Calculated properties

Sn4Si2TeSe (P-6m2)
functional: PBEsol+SOC
DOS near E_F (about ±0.2 eV): 0.416 states/eV per atom

rhombohedral Pb₄SnSe₂Te₃ (R3m), at a pressure of 4 GPa
functional: revTPSS
calculated band gap: 0.2 eV